{"compound": "(Sc, Cl)-codoped ZrO₂ in the antipolar Pbca structure (3.12% cation and 1.56% anion substitution, respectively)", "system": "fully relaxed, single Zr₃₁ScO₆₃Cl SQS", "method": "r2SCAN+rVV10", "effective coordination number (ECN) of Cl": 3.0, "mean bond length around Cl [Å]": 2.454}